Task: estimate the rev-vdW-DF2 result for TaH(CH₃)₃Cl adsorbate on Al₃Ta(110), Al-terminated.
Answer: Ta–Cl bond length in the adsorbate 2.54 Å and Ta–H bond length in the adsorbate 1.84 Å